Computed values

## Cl₄Th in #88
r²SCAN+rVV10 with independent particles and HSE06's gap results
IPA optical dielectric constant: 3.69
Abbe no.: 34.3
variation of the optical absorption onset with polarisation: 0.02 eV
photovoltaic efficiency limit for an absorber thickness of 500 nm: 0.0 %
α(589 nm): 0.00 per μm